DFT results

compound & system & functional & remark & result \\
\hline
one iridium atom incorporated substitutionally on the titanium sublattice 1.3 Å beneath the C49-TiSi2(021) surface terminated by silicon & a shortest, c intermediate, b longest axis & rev-vdW-DF2 & the real surface would probably be partly covered by its own adatoms & height h of Ir above the top atoms of the bare surface -1.57 Å; Ir displacement from the ideal lattice site 0.39 Å; shortest Ir–Si distance 2.41 Å; net charge on iridium (Bader partitioning) -1.38 e; maximum atomic displacement d_max in the host 0.38 Å \\
Ir_Ti defect 3.8 Å beneath the Si/Ti-terminated (0001) surface of Ti5Si3 & - & rev-vdW-DF2 & - & height h of Ir above the top atoms of the bare surface -3.84 Å; Ir displacement from the ideal lattice site 0.01 Å; shortest Ir–Si distance 2.55 Å; shortest Ir–Ti distance 2.58 Å; net charge on iridium (Bader partitioning) -1.51 e; maximum atomic displacement d_max in the host 0.09 Å \\